Simulation summary

clean (0001) surface of ruthenium in comparison with amorphous Al2O3 bearing 7.2 OH per square nanometer, initial uptake of dicarbonyl(cyclopentadienyl)(ethyl)ruthenium with no inhibitor, precursor pressure of 10 Pa by transition-state theory on rev-vdW-DF2//r2SCAN+rVV10 (no better than guessing on published processes) (remark: this method missed its lab check on sticking probabilities; first steps on ideal surfaces, not a film's selectivity; one patch of a glass that a learned potential made; the slab has a lower form; this approach missed its lab check on selectivity; uptake on Al2O3 may be too high; uptake on Ru(0001) may be too high) → log10 of the uptake rate ratio of Ru(0001) to Al2O3 at 150 °C 11.6, log10 of the uptake rate ratio of Ru(0001) to Al2O3 at 250 °C 10.5, log10 of the uptake rate ratio of Ru(0001) to Al2O3 at 350 °C 9.8